MgZn₄O₅ (space group C2/m), under uniaxial strain of +2.25% in the [001] direction, other dimensions fixed by r2SCAN+D4 (remark: doubtful) → reciprocal of the direction-averaged inverse hole effective mass 0.902 m₀
InAlN₂ (space group P3m1), under uniaxial strain of +2.25% in the [1-100] direction, other dimensions fixed by PBE+D3(BJ) → reciprocal of the direction-averaged inverse hole effective mass 0.408 m₀, strain energy per atom 5.159 meV/atom, uniaxial stress (tension positive) 5.527 GPa
sodium oxide (space group Pn-3m), lattice parameters set to Ag₂O values by WC (remark: doubtful) → reciprocal of the direction-averaged inverse hole effective mass 0.823 m₀
PZT 50/50 (space group Imm2), shear strain of +0.75% between the [001] and [010] directions by r2SCAN → reciprocal of the direction-averaged inverse hole effective mass 0.569 m₀, strain energy per atom -0.306 meV/atom, shear component of the stress tensor -0.065 GPa
YScAlN₃ (space group C2/m), ε_[001] = +1.2%, uniaxial by PBE → reciprocal of the direction-averaged inverse hole effective mass 0.431 m₀, strain energy per atom 0.543 meV/atom, uniaxial stress (tension positive) 1.260 GPa
laffittite (AgHgAsS₃) by PBE+D3 → reciprocal of the direction-averaged inverse hole effective mass 1.132 m₀
GeSn₃O₄ (space group Cm) by PBE → reciprocal of the direction-averaged inverse hole effective mass 0.913 m₀
tetragonal zinc phosphide by PBEsol (remark: doubtful: the gap is so narrow that the bands may be inverted) → reciprocal of the direction-averaged inverse hole effective mass 0.202 m₀